First-principles data

## ZrCu3 (C2/m)
HISS results
average DOS within approximately ±0.4 eV of the Fermi level: 0.633 states/eV per atom

## Zr₃TiSe₄ (No. 43)
DFT-r2SCAN results
average DOS within approximately ±0.4 eV of the Fermi level: 0.469 states/eV per atom

## Mn6BGe2 (P31m)
DFT-HSE06 results
average DOS within approximately ±0.4 eV of the Fermi level: 0.318 states/eV per atom
spin polarisation in the vicinity of the Fermi level: -47.81 %
highest spin magnetic moment among all atomic sites: 3.667 Bohr magnetons

## Fe₂Co₂PtNi₃ (No. 25), neutral Ni-on-Co antisite defect (next to 2 Co, 4 Fe, 4 Ni and 2 Pt), supercell size: 32 atoms
DFT-PBEsol results
average DOS within approximately ±0.4 eV of the Fermi level: 0.871 states/eV per atom
spin polarisation in the vicinity of the Fermi level: -46.89 %
total magnetic moment per cell: 43.85 Bohr magnetons
highest spin magnetic moment among all atomic sites: 2.927 Bohr magnetons

## Ba₂CuO₃ (No. 71), P at the Cu position, 20% P-doped
r²SCAN+SOC results
remark: doubtful: the average over energy may be far from the value at the Fermi level itself, and can even change the other way
average DOS within approximately ±0.4 eV of the Fermi level: 0.126 states/eV per atom

## Sr₇Ag₃ (No. 186), Li at the Ag position, 16.7% Li-doped
DFT-HSE06 results
average DOS within approximately ±0.4 eV of the Fermi level: 0.768 states/eV per atom

## ZrFeZn₄ (No. 216)
DFT-PBEsol results
average DOS within approximately ±0.4 eV of the Fermi level: 0.241 states/eV per atom

## BaCu₃S₃ (No. 148), neutral Ba interstitial, supercell size: 28 atoms
DFT-HSE06 results
average DOS within approximately ±0.4 eV of the Fermi level: 0.290 states/eV per atom

## Ir₂NiGa (No. 225), Mn at the Ir position, site fraction 1/16
DFT-PBEsol results
average DOS within approximately ±0.4 eV of the Fermi level: 0.973 states/eV per atom
spin polarisation in the vicinity of the Fermi level: -12.23 %
total magnetic moment per cell: 12.78 Bohr magnetons
highest spin magnetic moment among all atomic sites: 3.141 Bohr magnetons

## Zr₂Fe₂In (No. 127)
OFR2 results
average DOS within approximately ±0.4 eV of the Fermi level: 0.796 states/eV per atom
spin polarisation in the vicinity of the Fermi level: -12.76 %
highest spin magnetic moment among all atomic sites: 1.821 Bohr magnetons

## Ca₂IrGaO₆ (No. 12), Si at the Ga position, site fraction 1/4
DFT-HSE06 results
average DOS within approximately ±0.4 eV of the Fermi level: 0.055 states/eV per atom
spin polarisation in the vicinity of the Fermi level: -99.27 %
total magnetic moment per cell: 7 Bohr magnetons
highest spin magnetic moment among all atomic sites: 1.016 Bohr magnetons

## Pt₃Ni₅Ge₅Si₃ (No. 8), neutral Ni-on-Ge antisite defect (site 2 of 4), supercell size: 32 atoms
DFT-PBEsol results
remark: doubtful: the average over energy may be far from the value at the Fermi level itself, and can even change the other way
average DOS within approximately ±0.4 eV of the Fermi level: 0.436 states/eV per atom

## MgPd₆Ga₈ (No. 148)
DFT-HSE06 results
average DOS within approximately ±0.4 eV of the Fermi level: 0.231 states/eV per atom

## NbMoSSe₃ (No. 25), P at the S position, site fraction 1/4
rVV10 results
average DOS within approximately ±0.4 eV of the Fermi level: 0.575 states/eV per atom

## Fe₂CoPd (No. 123)
optB88-vdW results
average DOS within approximately ±0.4 eV of the Fermi level: 0.893 states/eV per atom
spin polarisation in the vicinity of the Fermi level: -62.64 %
highest spin magnetic moment among all atomic sites: 2.912 Bohr magnetons

## Sc₂TaNbPd₁₂ (No. 139)
MS1 results
average DOS within approximately ±0.4 eV of the Fermi level: 0.399 states/eV per atom

## Sr₂PdNi₃Ge₄ (No. 21), Ga at the Ge position (site 1 of 3), site fraction 1/12
DFT-r2SCAN results
average DOS within approximately ±0.4 eV of the Fermi level: 0.575 states/eV per atom

## PdAl3 (Pnma), neutral Al vacancy (site 1 of 2), 32-atom cell
DFT-r2SCAN results
average DOS within approximately ±0.4 eV of the Fermi level: 0.281 states/eV per atom

## Sc₁₂FeRu₁₇Sn₆ (No. 162)
r²SCAN+rVV10 results
average DOS within approximately ±0.4 eV of the Fermi level: 0.637 states/eV per atom
spin polarisation in the vicinity of the Fermi level: -2.46 %
highest spin magnetic moment among all atomic sites: 2.840 Bohr magnetons

## Pd₁₃Tl₉ (No. 164), neutral Pd vacancy (site 1 of 4), supercell size: 44 atoms
DFT-PBEsol results
average DOS within approximately ±0.4 eV of the Fermi level: 0.374 states/eV per atom

## theta-Al₂Cu, Mg at the Cu position, 6.25% Mg-doped
DFT-r2SCAN results
remark: doubtful: the k-mesh, or the interpolation on it, may be too coarse
average DOS within approximately ±0.4 eV of the Fermi level: 0.323 states/eV per atom

## Ru₂Al₃ (No. 139), Li at the Ru position, 10% Li-doped
r²SCAN+rVV10 results
average DOS within approximately ±0.4 eV of the Fermi level: 0.287 states/eV per atom

## LaRh₂GaGe (No. 107), In at the Ga position, site fraction 1/5
DFT-r2SCAN results
average DOS within approximately ±0.4 eV of the Fermi level: 0.482 states/eV per atom

## Ti₆Ir₇Al₁₆ (No. 225), Au at the Ir position (site 1 of 2), site fraction 1/7
DFT-r2SCAN results
average DOS within approximately ±0.4 eV of the Fermi level: 0.388 states/eV per atom